Calculated properties

| compound | space group | theory | remark | result |
|---|---|---|---|---|
| Sr2CaMoO6 (strontium calcium molybdenum oxide) | C2/m | optB86b-vdW | - | m_h* (harmonic average over directions) 3.173 m_e |
| CdSnO3 (cadmium tin oxide) | P2_1/m | r²SCAN | doubtful | m_h* (harmonic average over directions) 1.010 m_e |
| Sb4Se4Br3Cl | Cm | rVV10 | - | m_h* (harmonic average over directions) 0.617 m_e; VRH shear modulus G 13.53 GPa; Hill-averaged Young's modulus 34.79 GPa; maximum zone-centre vibrational frequency of the computational cell 210.3 cm^-1; mixing energy relative to SbSeCl and SbSeBr in the P63mc structure 1.081 meV/atom; isotropic Poisson ratio (VRH) 0.286 |
| GaAlPSb | P2221 | PBEsol | - | m_h* (harmonic average over directions) 0.151 m_e; VRH shear modulus G 37.10 GPa; Hill-averaged Young's modulus 93.71 GPa; maximum zone-centre vibrational frequency of the computational cell 383.6 cm^-1; isotropic Poisson ratio (VRH) 0.263; theoretical Vickers hardness (H_v, empirical model) 5.602 GPa |